Computed values

Within DFT-r2SCAN, the complex formed by an interstitial O atom and a B atom occupying a Si lattice site in beta-Si$_3$N$_4$ (defect charge of -1) (remark: such values missed their lab check) is found to have an initial-state N 1s binding-energy shift from the perfect crystal (one atom 2.7 Å from the defect's centre) of -0.68 eV, an initial-state N 1s binding-energy shift from the perfect crystal (one atom 2.8 Å from the defect's centre, the lower in value of 2 sorts there) of -0.81 eV, an initial-state N 1s binding-energy shift from the perfect crystal (one atom 2.8 Å from the defect's centre, the higher in value of 2 sorts there) of -0.55 eV, an initial-state Si 2p binding-energy shift from the perfect crystal (one atom 3.0 Å from the defect's centre) of -0.64 eV, an initial-state Si 2p binding-energy shift from the perfect crystal (one atom 3.3 Å from the defect's centre) of -0.61 eV and an initial-state N 1s binding-energy shift from the perfect crystal (one atom 3.5 Å from the defect's centre) of -0.73 eV.
Within DFT-r2SCAN, As on N's site next to interstitial H in wurtzite GaN (P63mc) (charge +1) (remark: such values missed their lab check) is found to have an initial-state N 1s binding-energy shift from the perfect crystal (one atom 2.2 Å from the defect's centre) of 0.94 eV, an initial-state N 1s binding-energy shift from the perfect crystal (mean over 2 atoms 2.9 Å from the defect's centre) of 0.38 eV, an initial-state N 1s binding-energy shift from the perfect crystal (mean over 2 atoms 3.0 Å from the defect's centre) of 0.61 eV, an initial-state N 1s binding-energy shift from the perfect crystal (one atom 3.5 Å from the defect's centre) of 0.34 eV and an initial-state N 1s binding-energy shift from the perfect crystal (one atom 4.2 Å from the defect's centre) of 0.57 eV.
Within DFT-r2SCAN, interstitial N in w-AlN (defect charge of -1) (remark: such values missed their lab check) is found to have an initial-state N 1s binding-energy shift from the perfect crystal (one atom 0.0 Å from the defect's centre) of -0.58 eV, an initial-state N 1s binding-energy shift from the perfect crystal (one atom 1.5 Å from the defect's centre) of -0.64 eV, an initial-state N 1s binding-energy shift from the perfect crystal (one atom 2.4 Å from the defect's centre) of -0.92 eV, an initial-state N 1s binding-energy shift from the perfect crystal (mean over 2 atoms 2.7 Å from the defect's centre) of -0.88 eV, an initial-state N 1s binding-energy shift from the perfect crystal (mean over 2 atoms 3.0 Å from the defect's centre) of -0.40 eV and an initial-state N 1s binding-energy shift from the perfect crystal (mean over 2 atoms 3.2 Å from the defect's centre) of -0.35 eV.